According to BEEF-vdW, Sb on the S site (site 3 of 6) in monoclinic Hg2Zn2S3Te (No. 6) (1 in 12) (remark: doubtful) has a ΔE_sub of 1.28 eV. At the MACE-MPA-0 (machine-learned potential) level, Ga on the Pt site in L12 PtNi3 (No. 221) (1 in 8) shows a ΔE_sub of -0.84 eV. At the HSE06 hybrid DFT level, Bi on the Pb site in tetragonal PbO (No. 87) (1 in 12) (remark: doubtful: it includes the strain energy of another functional's geometry) shows a ΔE_sub of 1.24 eV. According to vdW-DF-cx, Nb on the Si site in tetragonal Ba3SiO5 (No. 140) (1 in 4) (remark: doubtful: it includes the strain energy of another functional's geometry) has a ΔE_sub of 3.12 eV.